[DFT-HSE06] Cu3VS3Te [R3m]: formation energy from the elements = -0.6 eV atom⁻¹
[vdW-DF2] ordered K1.5Rb1.5H2Br [C2, #5] (remark: doubtful): orientationally averaged effective hole mass (harmonic average) = 3.290 m_0
[OFR2] MnAu9Cu2 [P4/mmm]: magnetization M = 0.4 μ_B/atom
[HSE06+BSE] CaTeO3 [P21/c, #14]: EB of the lowest-lying direct exciton = 0.994 eV, E_opt (first bright exciton) = 4.042 eV, RI at 589 nm (incl. excitons) = 2.062
[PBEsol+DMFT] Mn-Co-Pb compound MnCo2Pb [Fm-3m, #225], +1.5% axial strain along [001] at fixed cross-section: maximum PM-phase persistent d-shell moment = 3.611 μ_B, largest instantaneous d-shell magnetic moment = 3.748 μ_B
[DFT-PBEsol] Cr8Co6PdPt [P2/m]: DOS within ~0.4 eV of EF = 1.079 states/eV per atom, spin polarisation of the electronic states near the Fermi level = 41.10 %, Voigt–Reuss–Hill shear modulus = 102.4 GPa, isotropic Young's modulus in the Voigt–Reuss–Hill (VRH) scheme = 265.9 GPa, largest local magnetic moment (spin contribution) = 2.116 μ_B, VRH Poisson's ratio = 0.298
[DFT-PBEsol] Li-Ag compound Li7Ag2 [P-31m, #162]: compression modulus = 26 GPa
[MGGAC] HfTaW2Si4C8 [Cm, #8]: calculated energy gap = 0.0 eV
[DFT-r2SCAN] Ge2ZnS2Te [P-3m1, #164], in the unit cell of Ge2SnS2Te: mean nearest-neighbour (NN) spacing = 2.820 Å, mean bond length between the Zn site and its 6 nearest neighbours = 2.736 Å
[DFT-PBEsol] In4Al2Sb3As3 [P-4m2, #115], (001) biaxial strain, ε = +1.2% (remark: doubtful): extinction coefficient at 589 nm = 1.319
[non-SCC DFTB+LJ (tight binding)] C4H12Si [Pnma, #62], at 6 gigapascals: CBM effective mass = 5.29 m_0
[DFT-r2SCAN] 4H-Ge, [0001]–[11-20] shear strain: +4.5% (remark: without LO-TO splitting): highest phonon wavenumber at q = 0 (without LO–TO splitting) = 298 cm⁻¹ [observed: unstrained Ge (diamond, Fd-3m): highest zone-centre phonon 300.6 cm⁻¹ (Raman)]